formula, symmetry, case, method, remark, result
orthorhombic Sc-Rh-Pt-Pd compound ScRhPtPd, "Pmmm, No. 47", -, WC, -, N(E) within ~0.2 eV of E_F 1.022 states/eV per atom; average Fermi velocity 3.561 10⁵ m/s
ZrNbVW, F-43m, on the lattice of TiNbVW, r2SCAN meta-GGA, -, N(E) within ~0.2 eV of E_F 1.311 states/eV per atom; average Fermi velocity 4.592 10⁵ m/s; directionally averaged bare plasma frequency 7.274 eV; (ρλ)_avg over directions 4.929 10⁻¹⁶ Ω m²
hexagonal Ir-Ru compound IrRu₃, "P6₃/mmc, No. 194", -, DFT (PBEsol), doubtful, N(E) within ~0.2 eV of E_F 0.836 states/eV per atom
cubic calcium magnesium nitride (Ca₃MgN), "Pm3̄m, No. 221", lattice parameters set to Sr₃MgN values, optB88-vdW, -, N(E) within ~0.2 eV of E_F 0.745 states/eV per atom
tetragonal TaMoSi₂P₂, "P4mm, No. 99", -, LDA (VWN), -, N(E) within ~0.2 eV of E_F 0.352 states/eV per atom
trigonal Sr-Mg-Cu-Ga compound SrMgCu₂Ga₂, "P3̄m1, No. 164", -, LDA (VWN), -, N(E) within ~0.2 eV of E_F 0.395 states/eV per atom
orthorhombic La-Ga-Al compound LaGa₂Al₄, "Cmmm, No. 65", -, DFT-LDA, -, N(E) within ~0.2 eV of E_F 0.577 states/eV per atom
tetragonal Zr-Mg-Al compound Zr₈MgAl, "P4/m, No. 83", -, r2SCAN meta-GGA, -, N(E) within ~0.2 eV of E_F 0.953 states/eV per atom
hexagonal Ta-Ni compound TaNi₅, "P6̄2m, No. 189", -, LAK, -, N(E) within ~0.2 eV of E_F 0.761 states/eV per atom
rhombohedral Mo-Ni compound MoNi₄, "R3̄m, No. 166", -, AM05, doubtful, N(E) within ~0.2 eV of E_F 1.663 states/eV per atom
orthorhombic Hf-Sn compound HfSn₂, "Cmcm, No. 63", -1.5% (001) biaxial strain, DFT (PBEsol), -, N(E) within ~0.2 eV of E_F 0.369 states/eV per atom; ΔE vs. the undeformed cell 3.947 meV/atom; avg. in-plane stress (+ = tension) -2.002 GPa
tetragonal V-Pd compound VPd, "P4/nmm, No. 129", lattice parameters set to TaPd values, DFT-LDA, -, N(E) within ~0.2 eV of E_F 1.140 states/eV per atom
orthorhombic CdSnSTe, "Pmm2, No. 25", lattice parameters set to CdHgSTe values, r2SCAN meta-GGA, -, N(E) within ~0.2 eV of E_F 0.112 states/eV per atom
LaAuGe, P-6m2, -, DFT-LDA, -, N(E) within ~0.2 eV of E_F 0.698 states/eV per atom; average Fermi velocity 2.967 10⁵ m/s
hexagonal lanthanum nickel germanide (La₂Ni₃Ge), "P6̄m2, No. 187", +0.5% (0001) biaxial strain, r2SCAN meta-GGA, -, N(E) within ~0.2 eV of E_F 0.651 states/eV per atom; ΔE vs. the undeformed cell 0.574 meV/atom; avg. in-plane stress (+ = tension) 0.866 GPa
D019 Ni₃In, -, -, WC, -, N(E) within ~0.2 eV of E_F 1.101 states/eV per atom; spin polarisation of the electronic states near the Fermi level -40.87 %; max. atomic spin moment m_s 0.187 μB
rhombohedral vanadium gallium carbide (V₂GaC), "R3m, No. 160", lattice parameters set to Ta₂GaC values, DFT (PBEsol), -, N(E) within ~0.2 eV of E_F 0.698 states/eV per atom; average Fermi velocity 2.512 10⁵ m/s; directionally averaged bare plasma frequency 3.306 eV; Drude plasma frequency for light polarized in the basal plane 3.762 eV; c-axis Drude plasma frequency 2.116 eV; (ρλ)_avg over directions 14.89 10⁻¹⁶ Ω m²
tetragonal YRu₂SiP, "I4mm, No. 107", -, r2SCAN+rVV10, -, N(E) within ~0.2 eV of E_F 0.315 states/eV per atom
rhombohedral zirconium nitride (Zr₃N₂), "R3̄m, No. 166", P = 4.5 GPa, DFT-LDA, "doubtful: the average over energy may be far from the value at the Fermi level itself, and can even change the other way", N(E) within ~0.2 eV of E_F 0.520 states/eV per atom
tetragonal barium platinum silicide (BaPtSi₃), "I4mm, No. 107", -, r2SCAN meta-GGA, -, N(E) within ~0.2 eV of E_F 0.315 states/eV per atom
trigonal TaWSe₃Te, "P3m1, No. 156", -1.5% (0001) biaxial strain, rSCAN, -, N(E) within ~0.2 eV of E_F 0.568 states/eV per atom
MnFe2ZnN, P4/mmm, -, rMS-RPBEl, -, N(E) within ~0.2 eV of E_F 0.526 states/eV per atom; spin polarisation of the electronic states near the Fermi level -43.84 %; max. atomic spin moment m_s 3.325 μB
Zr6CoSe2, P-62m, -, LDA (VWN), -, N(E) within ~0.2 eV of E_F 0.668 states/eV per atom
cubic potassium hafnium ruthenium oxide (K₂HfRuO₆), "Fm3̄m, No. 225", -, r2SCAN meta-GGA, "doubtful: the cells may be in different spin or electronic states, so their differences needn't come from the stated change", N(E) within ~0.2 eV of E_F 0.336 states/eV per atom
hexagonal yttrium hafnium platinum germanide (YHfPt₄Ge₂), "P6̄m2, No. 187", -, MS2, -, N(E) within ~0.2 eV of E_F 0.190 states/eV per atom
BaAg2Sn2, I4/mmm, +0.75% biaxial strain in the (100) plane, optB88-vdW, -, N(E) within ~0.2 eV of E_F 0.387 states/eV per atom; ΔE vs. the undeformed cell 0.933 meV/atom; avg. in-plane stress (+ = tension) 0.650 GPa
tetragonal Sc-Ag-Pd-In compound ScAgPdIn, "I4̄m2, No. 119", lattice parameters set to ScIrPdIn values, r2SCAN meta-GGA, -, N(E) within ~0.2 eV of E_F 0.471 states/eV per atom; average Fermi velocity 5.087 10⁵ m/s
B2 VRu, -, +3% (110) biaxial strain, HSE06 hybrid DFT, -, N(E) within ~0.2 eV of E_F 1.085 states/eV per atom; average Fermi velocity 4.258 10⁵ m/s; ΔE vs. the undeformed cell 17.50 meV/atom; avg. in-plane stress (+ = tension) 8.461 GPa
rhombohedral cesium rhenium chloride (CsReCl₆), "R3̄, No. 148", -, r2SCAN meta-GGA, -, N(E) within ~0.2 eV of E_F 0.574 states/eV per atom; spin polarisation of the electronic states near the Fermi level 100 %; max. atomic spin moment m_s 1.410 μB
trigonal TiVCSi, "P3̄m1, No. 164", -, r2SCAN meta-GGA, -, N(E) within ~0.2 eV of E_F 0.406 states/eV per atom
rhombohedral gold tin antimonide (AuSn₂Sb), "R3̄m, No. 166", "(0001) biaxial strain, ε_∥ = +3%, ε_⊥ = 0", DFT (PBEsol), -, N(E) within ~0.2 eV of E_F 0.498 states/eV per atom; average Fermi velocity 8.858 10⁵ m/s; ΔE vs. the undeformed cell 18.57 meV/atom; avg. in-plane stress (+ = tension) 3.670 GPa
hcp cadmium, "P6₃/mmc, No. 194", -1.5% [112̄0] uniaxial strain, rSCAN, -, N(E) within ~0.2 eV of E_F 0.268 states/eV per atom; uniaxial stress (tension positive) -0.440 GPa